DFT results

Within rev-vdW-DF2, N(CH₃)₂ adsorbed on Si-terminated Mo₃Si(110) precovered with 14.8 N per nm² (supercell area of 1.35 nm²) (remark: the surface itself rearranges; the layer rearranges into a lower form than its reference; the layer has a lower arrangement that the search missed; may include a further rebuilding of the surface) is found to have a q_ads (Bader) of -0.72 e and a highest adsorbate normal-mode frequency (harmonic approximation) of 3015 cm-1.
Al(C₂H₅)₃/I-covered γ-TiAl(110) (Al-terminated, 6.6 I/nm²) (supercell area of 1.37 nm²) was studied in rev-vdW-DF2 (remark: the surface itself rearranges; may include a further rebuilding of the surface), where its q_ads (Bader) equals -0.06 e, its work function change upon adsorption, ΔΦ equals 0.21 eV and its highest adsorbate normal-mode frequency (harmonic approximation) equals 2980 cm-1.
Within rev-vdW-DF2, NH₂NH on acac-precovered Ru(10-15) (1.8 acac/nm²) (1.69 nm² cell, acac: acetylacetonate) is found to have a q_ads (Bader) of -0.15 e, a work function change upon adsorption, ΔΦ of 0.00 eV and a highest adsorbate normal-mode frequency (harmonic approximation) of 3414 cm-1.
Within rev-vdW-DF2, AlCl3 adsorbed on Al/Sc-terminated Al3Sc(111) precovered with 4.3 N(CH3)2 per nm² (1.16 nm² cell) (remark: the layer rearranges into a higher form than its reference, and a lower one may exist) is found to have a q_ads (Bader) of -0.06 e, a work function change upon adsorption, ΔΦ of 0.85 eV and a highest adsorbate normal-mode frequency (harmonic approximation) of 514 cm-1.
Within r2SCAN+rVV10, MeOH adsorbed on bare TiC(100) (coverage 0.82 per nm², intact) is found to have an adsorbate net charge from Bader analysis of -0.01 e and an adsorption-induced work function change of -0.54 eV.
Within rev-vdW-DF2, SiH3SiH2 adsorbed on Si-terminated tetragonal WSi2(112) precovered with 4.0 N(CH3)2 per nm² (1.24 nm² cell) is found to have a q_ads (Bader) of -0.10 e, a work function change upon adsorption, ΔΦ of 0.28 eV and a highest adsorbate normal-mode frequency (harmonic approximation) of 2153 cm-1.
Within rev-vdW-DF2, AlHI on Al-terminated D0₂₃-ZrAl₃(110) is found to have a q_ads (Bader) of -0.70 e, a ΔΦ upon adsorption (1 adsorbate per 1.47 nm²) of 0.33 eV and a highest adsorbate normal-mode frequency (harmonic approximation) of 1234 cm-1.
Ni(Me-amd)2 adsorbed on Ni/Si-terminated NiSi(111) precovered with 2.6 N(CH3)2 per nm² (1.54 nm² cell, Me-amd: N,N'-dimethylacetamidinate) was studied in rev-vdW-DF2 (remark: the surface itself rearranges; a bond is so stretched that an adsorbate may be little more than its pieces; the layer rearranges into a higher form than its reference, and a lower one may exist), where its q_ads (Bader) equals -1.46 e, its work function change upon adsorption, ΔΦ equals -0.98 eV and its highest adsorbate normal-mode frequency (harmonic approximation) equals 3076 cm-1.
Within rev-vdW-DF2, Rh(acac)3 adsorbed on Rh(111) precovered with 3.2 C2H5 per nm² (1.57 nm² cell, acac: acetylacetonate) is found to have a q_ads (Bader) of -0.82 e, a work function change upon adsorption, ΔΦ of -0.83 eV and a highest adsorbate normal-mode frequency (harmonic approximation) of 3106 cm-1.
CHCHCHC on Ir(111) with 5.8 preadsorbed O atoms per nm² (supercell area of 1.03 nm²) was studied in rev-vdW-DF2, where its q_ads (Bader) equals -0.36 e, its work function change upon adsorption, ΔΦ equals -0.66 eV and its highest adsorbate normal-mode frequency (harmonic approximation) equals 3044 cm-1.
Al(N(CH3)2)3 adsorbed on Al-terminated θ-CuAl2(001) precovered with 3.3 (Cp) per nm² (supercell area of 1.83 nm²) was studied in rev-vdW-DF2, where its q_ads (Bader) equals 0.05 e, its work function change upon adsorption, ΔΦ equals 0.18 eV and its highest adsorbate normal-mode frequency (harmonic approximation) equals 3006 cm-1.
Within rev-vdW-DF2, Al(acac)(CH3) adsorbed on Al/Cu-terminated η2-CuAl(001) (axes b < c < a) (acac: acetylacetonate) is found to have a q_ads (Bader) of -1.06 e, a ΔΦ upon adsorption (1 adsorbate per 1.23 nm²) of -0.22 eV and a highest adsorbate normal-mode frequency (harmonic approximation) of 3064 cm-1.
Within rev-vdW-DF2, SiFN(CH₃)₂ on (110)-oriented tetragonal MoSi₂ with a mixed Mo/Si terminating layer is found to have a q_ads (Bader) of -0.27 e, a ΔΦ upon adsorption (1 adsorbate per 1.25 nm²) of -0.21 eV and a highest adsorbate normal-mode frequency (harmonic approximation) of 2991 cm-1.
Within r2SCAN+rVV10, Mo(CO)₆ on hydroxylated w-ZnO(0001) with 5.6 bridge-bonded OH per nm² (non-dissociative adsorption, θ = 0.92 nm⁻²) (remark: the slab has an unscreened polarization field; a bond of the surface opens) is found to have an adsorbate net charge from Bader analysis of -0.31 e and a vacuum level shift ΔE_vac due to adsorption of 2.16 eV.
CO on clean diamond(100) with an (2×1) reconstruction of unbuckled dimers (non-dissociative adsorption, θ = 0.99 nm⁻²) was studied in r2SCAN+rVV10 (remark: a lower magnetic state wasn't used), where its adsorbate net charge from Bader analysis equals 0.07 e and its vacuum level shift ΔE_vac due to adsorption equals 0.36 eV.
RuF₄ adsorbed on Al-terminated RuAl(100) precovered with 7.4 C per nm² (supercell area of 1.07 nm²) was studied in rev-vdW-DF2 (remark: the surface itself rearranges; the layer rearranges into a lower form than its reference; the search may have missed a lower arrangement of the layer), where its q_ads (Bader) equals -2.99 e and its work function change upon adsorption, ΔΦ equals 0.63 eV.